First-principles data

Ba8SbP3Br4 (space group R-3m) / r2SCAN+rVV10 / formation enthalpy: -1.82 eV atom⁻¹
Ca2CmTaO6 (space group Pc) / DFT (r2SCAN) / formation enthalpy: -3.39 eV atom⁻¹